DFT results

Formula	Symmetry	System	Theory	Remark	⁷³Ge isotropic HF parameter a [MHz]	b(⁷³Ge) (hyperfine tensor with A∥ = a + 2b) [MHz]
diamond-cubic germanium	Fd-3m, #227	substitutional mercury impurity (Hg(Ge)), at the measured lattice, charge 0, spin 1, about C3v symmetry, nucleus: Ge with 4 Ge at 2.42 to 2.45 Å, 4.1 Å from the atom with the most spin, mean of 3 alike	DD-PBE0 on HSE06 geometries	the ground state is unsure; probably depends on the cell's size; sensitive to the k-mesh; the isotropic part lacks core polarization	0.78	-0.24